Calculated properties

Ba2GaSn2 [Amm2] / r2SCAN / resistivity times mean free path along worst axis: 82.1 ×10⁻¹⁶ Ω m²
orthorhombic TiNb₂Ge₆ [C222] / r2SCAN / elastic constant (C11): 295 GPa / elastic constant (C12): 54.2 GPa / elastic constant (C13): 61.7 GPa / elastic constant (C22): 288 GPa / elastic constant (C23): 68.7 GPa / elastic constant (C33): 373 GPa
triclinic Fe₂Ti₃V(PO₄)₆ [P1] / r2SCAN+U / elastic constant (C45): -1.0 GPa / elastic constant (C46): -1.5 GPa / elastic constant (C56): 1.0 GPa
monoclinic CaFeO₂Br [C2/m] / r2SCAN+U / electron mass (along a): 27 m_e / electron mass (along b): 40 m_e